## (2×2)-O_fcc/Ir(111) at θ_O = 0.25, C atom (in C3CoNO4; bonded to O and Co) of reacted Co(CO)3(NO) (split into C2CoNO3 (on Ir) and CO (on Ir and O)), at a coverage of 0.98/nm²
RPBE ΔSCF on r2SCAN+rVV10 geometries results
remark: its lab check passed, but had no case like this; other products may be lower
C 1s BE (vs. E_F, one-point calibration to experiment): 285.89 eV

## a-SiO2 capped with 2.1 trimethylsiloxy and 2.1 OH groups per nm², C atom (in C4H13HfO4; bonded to 3 H and O; C-O 1.40 Å; one of 3 alike) of reacted Hf(OMe)4 (turned into C4H13HfO4 (with H from the slab, on O)), at a coverage of 0.69/nm²
PBEsol ΔSCF on r2SCAN+rVV10 geometries results
remark: its lab check passed, but had no case like this; one small patch, and a learned potential made the glass; the surface is metastable, as it has a lower form; other products may be lower
E_B(C 1s) (adsorbate-free surface E_vac = 0, calibrated to one experimental line): 290.54 eV

## β-Si3N4(10-10) with 4.5 NH2 and 4.5 NH per nm², C atom (in C5H7O2, which has no bond to the surface; bonded to 3 H and C; one of 2 alike) of reacted acetylacetone (enol) (split into C5H7O2 (with no bond to the surface) and H (on N)), coverage 0.76 per nm²
r2SCAN ΔSCF on r2SCAN+rVV10 geometries results
remark: its lab check passed, but had no case like this; other products may be lower
E_B(C 1s) (adsorbate-free surface E_vac = 0, calibrated to one experimental line): 289.23 eV

## amorphous HfO2 with 6.7 F per nm², C atom (bonded to 3 H and Ga; C-Ga 1.99 Å) of intact adsorbed GaMe3, coverage 0.84 per nm²
PBEsol ΔSCF on r2SCAN+rVV10 geometries results
remark: its lab check passed, but had no case like this; one small patch, and a learned potential made the glass; the surface is metastable, as it has a lower form
E_B(C 1s) (adsorbate-free surface E_vac = 0, calibrated to one experimental line): 289.20 eV

## adsorbate-free Co (0001) facet, C atom (bonded to N and 2 C) of intact adsorbed benzotriazole, at a coverage of 1.19/nm²
r2SCAN ΔSCF on r2SCAN+rVV10 geometries results
remark: its lab check passed, but had no case like this
C 1s BE (vs. E_F, one-point calibration to experiment): 285.96 eV

## hydroxylated (0001) surface of α-Al2O3 with a bridging OH density of 15.3 nm⁻², C atom (in a molecule with no bond to the surface; bonded to O and 2 C; one of 2 alike) of intact adsorbed 2,2,6,6-tetramethyl-3,5-heptanedione (enol), at a coverage of 0.73/nm²
PBEsol ΔSCF on r2SCAN+rVV10 geometries results
remark: its lab check passed, but had no case like this; less sure, as electrons probably drifted into a level that the hole pulls down
E_B(C 1s) (adsorbate-free surface E_vac = 0, calibrated to one experimental line): 291.84 eV

## SnO2(110) (rutile), hydroxylated, with 4.7 terminal OH/nm² and 4.7 bridging OH/nm², C atom (in C2H5Ga; bonded to 3 H and C) of the adsorbed product of the step O-H* + O-GaEt2* → (O)2GaEt* + C2H6 (earlier: GaEt3 binds at O-H and loses Et as C2H6), at a coverage of 0.78/nm²
r2SCAN ΔSCF on r2SCAN+rVV10 geometries results
remark: its lab check passed, but had no case like this; the product may have lower forms
E_B(C 1s) (adsorbate-free surface E_vac = 0, calibrated to one experimental line): 289.58 eV

## adsorbate-free Rh (111) facet, C atom (in C5H7O2; bonded to O and 2 C, and to Rh of the surface; one of 2 alike) of the adsorbed product of the step Cu(acac)2 → Cu(acac)* + acac*, at a coverage of 1.01/nm²
PBEsol ΔSCF on r2SCAN+rVV10 geometries results
remark: its lab check passed, but had no case like this; the product may have lower forms
C 1s BE (vs. E_F, one-point calibration to experiment): 285.16 eV

## F-terminated Si(100)-(2×1) (one F per dimer atom), C atom (in C8H24N4Zr; bonded to 3 H and N; one of 8 alike) of reacted Zr(NMe2)4 (split into C4H12F2N2Zr (with F2 from the slab, with no bond to the surface) and 2 × C2H6N (on Si)), at a coverage of 0.85/nm²
r2SCAN ΔSCF on r2SCAN+rVV10 geometries results
remark: its lab check passed, but had no case like this; other products may be lower
E_B(C 1s) (adsorbate-free surface E_vac = 0, calibrated to one experimental line): 291.01 eV

## hydroxylated anatase TiO2(001) at a terminal OH coverage of 4.7 nm⁻², C atom (bonded to 2 H and 2 C; one of 2 alike) of intact adsorbed BuNH2, at a coverage of 0.78/nm²
PBEsol ΔSCF on r2SCAN+rVV10 geometries results
remark: the real surface's full reconstruction is left out; at best metastable, as a reacted form is lower
E_B(C 1s) (adsorbate-free surface E_vac = 0, calibrated to one experimental line): 290.45 eV

## bare W(110), C atom (bonded to 2 H, C and I) of intact adsorbed EtI, coverage 0.88 per nm²
PBEsol ΔSCF on r2SCAN+rVV10 geometries results
remark: its lab check passed, but had no case like this; at best metastable, as a reacted form is lower
C 1s BE (vs. E_F, one-point calibration to experiment): 284.05 eV

## unterminated 4H-SiC(11-20) surface, C atom (bonded to H and 2 C; one of 2 alike) of intact adsorbed pyridine, at a coverage of 0.93/nm²
r2SCAN ΔSCF on r2SCAN+rVV10 geometries results
E_B(C 1s) (adsorbate-free surface E_vac = 0, calibrated to one experimental line): 289.18 eV
ΔE_B(C 1s) relative to the substrate line: 1.37 eV
C 1s initial-state shift vs. the substrate line: 0.49 eV
C 1s XPS shift due to final-state effects, measured from the substrate's own peak: 0.88 eV

## NH2/H-terminated AlN(10-10) (one NH2 on each top-layer Al, one H on each top-layer N), C atom (bonded to 3 H and N; one of 8 alike) of intact adsorbed Hf(NMe2)4, at a coverage of 1.08/nm²
HSE06 ΔSCF on r2SCAN+rVV10 geometries results
remark: its lab check passed, but had no case like this
E_B(C 1s) (adsorbate-free surface E_vac = 0, calibrated to one experimental line): 289.51 eV

## Ru(0001), with a full layer of H in fcc hollows, C atom (in C16H40N4Ta, which has no bond to the surface; bonded to 2 H, N and C; one of 6 alike) of reacted Ta(NtBu)(NEt2)3 (turned into C16H40N4Ta (with H from the slab, with no bond to the surface)), coverage 0.63 per nm²
RPBE ΔSCF on r2SCAN+rVV10 geometries results
remark: its lab check passed, but had no case like this; other products may be lower; the hole is probably overscreened in this small cell; a charge-transfer final state, so the main line may lie higher
C 1s BE (vs. E_F, one-point calibration to experiment): 286.96 eV

## bare θ-TaN(0001), ending in Ta, C atom (in CH3; bonded to 3 H, and to 3 Ta of the surface) of reacted SiMe3Cl (split into C2H6Si (on Ta), CH3 (on Ta) and Cl (on Ta)), at a coverage of 1.12/nm²
PBEsol ΔSCF on r2SCAN+rVV10 geometries results
remark: its lab check passed, but had no case like this; the surface is metastable, as it has a lower form; other products may be lower
C 1s BE (vs. E_F, one-point calibration to experiment): 284.46 eV

## adsorbate-free Ta (110) facet, C atom (in C6H14NSi; bonded to H, N and 2 C; one of 2 alike) of reacted SiH3(NiPr2) (split into C6H14NSi (on Ta) and 3 × H (on Ta)), at a coverage of 0.81/nm²
PBEsol ΔSCF on r2SCAN+rVV10 geometries results
remark: its lab check passed, but had no case like this; other products may be lower; a charge-transfer final state, so the main line may lie higher
C 1s BE (vs. E_F, one-point calibration to experiment): 285.40 eV

## bare Si0.5Ge0.5(100), with buckled dimers (p(2×2)), C atom (in C2H5; bonded to 2 H and C, and to Si of the surface) of reacted GaEt3 (split into C4H10Ga (on Ge) and C2H5 (on Si)), coverage 0.82 per nm²
r2SCAN ΔSCF on r2SCAN+rVV10 geometries results
remark: its lab check passed, but had no case like this; one random arrangement of the alloy; other products may be lower
E_B(C 1s) (adsorbate-free surface E_vac = 0, calibrated to one experimental line): 288.86 eV

## clean NiSi(010) (Pnma setting, b the shortest axis), C atom (bonded to 3 H and C; one of 6 alike) of intact adsorbed W(NtBu)2(NMe2)2, at a coverage of 0.44/nm²
RPBE ΔSCF on r2SCAN+rVV10 geometries results
remark: its lab check passed, but had no case like this; the thin slab distorts; the surface is metastable, as it has a lower form; partly dissociated, with a bond stretched by over 18%; a charge-transfer final state, so the main line may lie higher
C 1s BE (vs. E_F, one-point calibration to experiment): 285.19 eV

## bare Cu(111), C atom (bonded to 3 H and C) of intact adsorbed BuPO3H2, coverage 0.67 per nm²
RPBE ΔSCF on r2SCAN+rVV10 geometries results
remark: its lab check passed, but had no case like this
C 1s BE (vs. E_F, one-point calibration to experiment): 284.59 eV

## bare MgO(100) surface, C atom (bonded to 3 H and C; one of 8 alike) of intact adsorbed Ti(OiPr)4, at a coverage of 0.57/nm²
PBEsol ΔSCF on r2SCAN+rVV10 geometries results
remark: its lab check passed, but had no case like this
E_B(C 1s) (adsorbate-free surface E_vac = 0, calibrated to one experimental line): 289.41 eV

## bare Cu2O(111) surface, C atom (in C2H5Zn; bonded to 2 H, C and Zn) of reacted ZnEt2 (split into C2H5Zn (on Cu and O) and C2H5O (with O from the slab, with no bond to the surface)), at a coverage of 0.81/nm²
r2SCAN ΔSCF on r2SCAN+rVV10 geometries results
remark: its lab check passed, but had no case like this; another termination may be more stable; the surface is metastable, as it has a lower form; includes a rearrangement of the slab; other products may be lower
E_B(C 1s) (adsorbate-free surface E_vac = 0, calibrated to one experimental line): 289.25 eV

## hydroxylated wurtzite ZnO(10-10) with 3.0 terminal OH, 3.0 bridging OH and 3.0 H2O per nm², C atom (in C5H7O2; bonded to H and 2 C) of reacted acetylacetone (enol) (split into C5H7O2 (on Zn) and H (on O)), at a coverage of 0.75/nm²
PBEsol ΔSCF on r2SCAN+rVV10 geometries results
remark: other products may be lower
E_B(C 1s) (adsorbate-free surface E_vac = 0, calibrated to one experimental line): 288.91 eV

## unpassivated germanium (100) in the p(2×2) tilted-dimer structure, C atom (bonded to H and 2 C; C-C 1.36 to 1.48 Å) of intact adsorbed Pt(MeCp)Me3, at a coverage of 0.78/nm²
r2SCAN ΔSCF on r2SCAN+rVV10 geometries results
remark: its lab check passed, but had no case like this; partly dissociated, with a bond stretched by over 18%; at best metastable, as a reacted form is lower; less sure, as electrons probably drifted into a level that the hole pulls down
E_B(C 1s) (adsorbate-free surface E_vac = 0, calibrated to one experimental line): 288.84 eV

## diamond(111), with one H on each top C atom, surface C atom (bonded to 3 C, and to O of the adsorbate; level with the adsorbate-free surface's top heavy atom) beside reacted atomic O (turned into OH (with H from the slab, on C)), coverage 1.14 per nm²
PBEsol ΔSCF on r2SCAN+rVV10 geometries results
remark: other products may be lower
E_B(C 1s) (adsorbate-free surface E_vac = 0, calibrated to one experimental line): 289.90 eV
ΔE_B(C 1s) relative to the substrate line: 1.53 eV